| formula | symmetry | case | functional | result |
|---|---|---|---|---|
| CdBa2Se2F2 | P-4m2 | sheared by +3.6% between the [100] and [001] axes | TASK | median energy of the optical transitions 7.478 eV |
| BeAg2SnTe3S | P1 | - | r2SCAN | median energy of the optical transitions 3.754 eV |
| alpha-yttrium sulfofluoride | P4/nmm | - | PBEsol | median energy of the optical transitions 6.020 eV |
| diamond cubic Si | Fd-3m | - | AM05 | median energy of the optical transitions 3.735 eV; energy relative to the P43212 structure -123.2 meV/atom |
| high-temperature barium metasilicate | - | - | rSCAN | median energy of the optical transitions 11.91 eV |
| dibarium germanate (Ba2GeO4) | I4/mmm | - | LDA | median energy of the optical transitions 8.322 eV |
| strontium aluminum tantalate (Sr2AlTaO6) | P4/mmm | P4/mmm ordering, 67% unlike pairs | PBEsol | median energy of the optical transitions 8.371 eV; energy relative to the Fm-3m order 46.39 meV/atom |
| InSeCl | Pmmn | on the lattice of ScSeCl | rev-vdW-DF2 | median energy of the optical transitions 4.681 eV |
| MgAg2GeSe4 | Fmm2 | - | r2SCAN | median energy of the optical transitions 4.753 eV; energy relative to the I-4 order 19.52 meV/atom |
| Cd4ZnS5 | I-4m2 | -2.4% biaxial strain in the (001) plane | rSCAN | median energy of the optical transitions 6.316 eV |
| GaVO4 | P2/c | on the lattice of GaTaO4 | r2SCAN | median energy of the optical transitions 4.415 eV |
| Sn2Al2AgLiSe8 | Imm2 | +0.5% strain applied along the [001] axis | r2SCAN | median energy of the optical transitions 4.693 eV; energy relative to the unstrained cell 0.062 meV/atom; uniaxial stress, positive in tension 0.190 GPa |
| BaNiCl6 | R-3m | at 4 GPa | r2SCAN | median energy of the optical transitions 1.559 eV |
| YNaK2Cl6 | R-3 | (0001) plane strained biaxially by -3% | r2SCAN | median energy of the optical transitions 10.26 eV; energy relative to the unstrained cell 6.827 meV/atom; mean in-plane stress, positive in tension -1.169 GPa |
| NaGaTe2 | P-4m2 | - | WC | median energy of the optical transitions 3.929 eV |
| HfZrSi2C4 | P3m1 | - | r2SCAN | median energy of the optical transitions 4.159 eV |
| Ca3CdS4 | Pmmm | - | G0W0+BSE | median energy of the optical transitions 6.213 eV |
| TiAlAgSe4 | I-4 | - | r2SCAN | median energy of the optical transitions 3.741 eV |
| 2H-copper aluminum dioxide | - | - | HSE06+BSE | median energy of the optical transitions 4.881 eV |
| Al3BNP3 | Cm | (010) plane strained biaxially by -1% | r2SCAN | median energy of the optical transitions 5.416 eV; energy relative to the unstrained cell 2.666 meV/atom; mean in-plane stress, positive in tension -2.693 GPa |
| Bi2Ge2S7 | C2/m | - | r2SCAN | median energy of the optical transitions 3.632 eV |
| CuSrSeF | P4/nmm | - | PBEsol+D3(BJ) | median energy of the optical transitions 5.389 eV |
| lead borophosphate (PbBPO5) | P3221 | - | PBEsol | median energy of the optical transitions 8.892 eV; hole mass (harmonic mean over directions) 1.811 m_e |
| BaSc2Te4O12 | P-1 | - | LAK | median energy of the optical transitions 7.929 eV |